Simulation summary

[DFT (PBEsol)] Y₂AsPS₈ in I4̄m2: ΔEf = -0.91 eV atom⁻¹
[PBE+U] LiCuMnO3 in C2/m: ΔEf = -1.70 eV atom⁻¹
[DFT (r2SCAN)] PtHf₄S₂Se₈ in P3m1 (remark: doubtful: it includes the strain energy of another functional's geometry): ΔEf = -1.39 eV atom⁻¹
[TPSS] MoNb₂Si₆ in C222 (remark: doubtful: it includes the strain energy of another functional's geometry): ΔEf = -0.58 eV atom⁻¹
[rev-vdW-DF2] CuSnO₂ in Imma: ΔEf = -0.95 eV atom⁻¹
[DFT (PBEsol)] Cd₅S₄Se in R3m: ΔEf = -0.60 eV atom⁻¹
[revTPSS] Bh PtCo in P6̄m2 (remark: doubtful: it includes the strain energy of another functional's geometry): ΔEf = -0.02 eV atom⁻¹ [measured: PtCo (P4/mmm): formation enthalpy -26.8 kJ/mol, or -0.139 eV/atom (ordered)]
[PET-OMat-S (machine-learned potential)] Ga₃In₂As₅ in R3m: ΔEf = -0.27 eV atom⁻¹
[rSCAN] MoTiCa₂O₆ in I4/m (remark: doubtful: it includes the strain energy of another functional's geometry): ΔEf = -3.04 eV atom⁻¹
[PW91] Ni₂LaSi in R3̄m: ΔEf = -0.67 eV atom⁻¹
[optB88-vdW] HfNiGeSi in Pm (remark: doubtful: it includes the strain energy of another functional's geometry): ΔEf = -0.30 eV atom⁻¹
[PET-OMat-S (machine-learned potential)] NiTaNbMo3 in Cmm2: ΔEf = -0.01 eV atom⁻¹
[revPBE] BiZrBaNaO₆ in F4̄3m (remark: doubtful: it includes the strain energy of another functional's geometry): ΔEf = -2.10 eV atom⁻¹
[DFT (r2SCAN)] Al₃Ga₂BN₆ in P3m1: ΔEf = -1.06 eV atom⁻¹
[DFT (PBE)] FeErSi in Pnma: ΔEf = -0.59 eV atom⁻¹
[DFT (r2SCAN)] PbGe₂Te₃ in P3̄m1: ΔEf = -0.15 eV atom⁻¹
[DFT (PBEsol)] Hf₂N₂S in P3̄m1: ΔEf = -1.82 eV atom⁻¹
[MACE-MPA-0 (machine-learned potential)] TaW in I41/amd: ΔEf = -0.08 eV atom⁻¹
[vdW-DF-cx] NaAgH2O2 in Pma2 (remark: doubtful: it includes the strain energy of another functional's geometry): ΔEf = -0.99 eV atom⁻¹
[MACE-MPA-0 (machine-learned potential)] Ga₃InAs₄ in R3m: ΔEf = -0.30 eV atom⁻¹
[PET-MAD-S 1.6 (machine-learned potential)] 1T-WTe2 in P-3m1 (remark: doubtful: it includes the strain energy of another functional's geometry): ΔEf = 0.12 eV atom⁻¹ [measured: WTe2 (Pmn21): formation enthalpy -38 kJ/mol (single crystal, 298.15 K, fluorine combustion calorimetry)]
[PET-MAD-S 1.6 (machine-learned potential)] Nb2HfN3 in C2/m: ΔEf = -1.43 eV atom⁻¹
[DFT (PBE)] MoTiLi₂O₆ in P4/mmm: ΔEf = -2.23 eV atom⁻¹
[DFT (PBE)] BiVAs2Cl2 in Pm (remark: doubtful: it includes the strain energy of another functional's geometry): ΔEf = -0.39 eV atom⁻¹